Within HSE06 (partly with r2SCAN force constants) + T-matrix and Boltzmann transport, interstitial C in zinc-blende InP in F-43m (neutral, 2 unpaired electrons, 1e20 defects/cm³) (remark: the same calculation in r2SCAN missed its lab check; leaves out scattering by the defect's spin or reorientation; rough, as an atom is too loosely held to be harmonic) is found to have an average inverse phonon lifetime due to defects at 0.5 THz of 0.090 ns⁻¹, an average inverse phonon lifetime due to defects at 1 THz of 2.5 ns⁻¹, an average inverse phonon lifetime due to defects at 1.5 THz of 64 ns⁻¹, an average inverse phonon lifetime due to defects at 2 THz of 48 ns⁻¹ and an average inverse phonon lifetime due to defects at 3 THz of 42 ns⁻¹.
Within r2SCAN+rVV10, an unsupported 8-cation-layer ZrO<sub>2</sub> (210) slab cleaved from the antipolar Pbca phase (indexed in a 10.1 × 5.3 × 5.1 Å basis, double-sided H<sub>2</sub>O adsorption, 6 per side per 74 Å² cell) (remark: not checked against measurements) is found to have an out-of-plane distance between metal-ion layers 1 and 2, numbered from each free surface and averaged over the two of 1.615 Å, an out-of-plane distance between metal-ion layers 2 and 3, numbered from each free surface and averaged over the two of 2.036 Å, an out-of-plane distance between metal-ion layers 3 and 4, numbered from each free surface and averaged over the two of 1.598 Å and an out-of-plane distance between metal-ion layers 4 and 5, numbered from each free surface and averaged over the two of 2.052 Å.
titanium substituting for nickel at the coincidence interface of NiAl(110) with N-terminated wurtzite-type AlN(000-1) (1 solute per 0.93 nm², 8:11 surface unit cell match, twist angle 12.4°, AlN strain 3.7% and -2.7%) was studied in r2SCAN meta-GGA (remark: not checked against measurements; an idealized interface, with no sites tried inside the AlN; the conductor would break within itself first), where its free-surface segregation energy (substitutional, bulk NiAl reference, solute on the NiAl fracture face, negative = binding) equals -2.69 eV.
the aqueous conversion of [Hg(CH2N5)(OH)(H2O)] (T-shaped, singlet, ligand bound by 1 ring N) to [Hg(CH2N5)(OH)] (linear, singlet, ligand bound by 1 ring N) (balanced by liquid water; ligand, in any protonation state: 5-aminotetrazolate) was studied in ωB97M-V/SMD//B3LYP-D4 with no outer waters (remark: not checked against measurements), where its ΔG⦵ at 25 °C equals -4.5 kJ/mol.
the aqueous conversion of [Cd(C2H5O7P2)(H2O)4]⁻ (octahedral, singlet, ligand bound by 2 phosphoryl O, protonated at alcohol O and phosphoryl O) to [Cd(C2H5O7P2)(H2O)3]⁻ (trigonal bipyramidal, singlet, ligand bound by 2 phosphoryl O, protonated at alcohol O and phosphoryl O) (balanced by liquid water; ligand, in any protonation state: 1-hydroxyethane-1,1-diphosphonate) was studied in r2SCAN-D4/SMD//B3LYP-D4 with no outer waters (remark: not checked against measurements), where its ΔG⦵ at 25 °C equals 14.6 kJ/mol.
One impact of a neutral 5 eV Cl atom on uncovered Cu(111) substrate (normal impact, aim point at in-plane distances of 0.71 and 1.90 Å from two outermost-layer Cu atoms, sample at 0 K, depths referenced to the topmost host atom, negative outward) was studied in r2SCAN molecular dynamics (remark: the total energy wasn't well conserved; one trajectory, not a mean), where its E<sub>kin</sub> of the projectile at 1.3 fs equals 6.74 eV, its E<sub>kin</sub> of the projectile at 11.4 fs equals 7.67 eV, its E<sub>kin</sub> of the projectile at 21 fs equals 8.07 eV, its E<sub>kin</sub> of the projectile at 31.9 fs equals 2.31 eV, its E<sub>kin</sub> of the projectile at 34.1 fs equals 1.69 eV and its E<sub>kin</sub> of the projectile at 53.8 fs equals 2.34 eV.
Within optB88-vdW//rev-vdW-DF2, the reaction NiCp2* → Ni(cyclo[CCHCHCHCH])(Cp)* + H* on Al-terminated Ni2Al3(10-11) (remark: this method puts whole depositions too far uphill) is found to have a reaction energy for separately adsorbed reactants and products of -2.47 eV.
Within PBEsol on HSE06 geometries, the La–Zr complex (La<sub>Hf</sub>–Zr<sub>Hf</sub>) in ferroelectric orthorhombic HfO<sub>2</sub> (charge 0, spin 1/2, about C1 symmetry, nucleus: Hf with 7 O at 2.03 to 2.26 Å, 4.01 Å from the atom with the most spin) (remark: a lower, rearranged state exists; the electron may be partly the host's own; the isotropic part lacks core polarization) is found to have an A<sub>iso</sub>(¹⁷⁷Hf) of 6.92 MHz and an axial part (A∥ − A<sub>iso</sub>)/2 of the ¹⁷⁷Hf hyperfine tensor of 5.23 MHz.